Computed values

Within r2SCAN+rVV10, CuAu-I ordered InGaAs2 (P-4m2) is found to have a formation energy of -0.4 eV per atom.
Within r2SCAN, NiRhGe4 (P4/mmm) is found to have a formation energy of -0.2 eV per atom.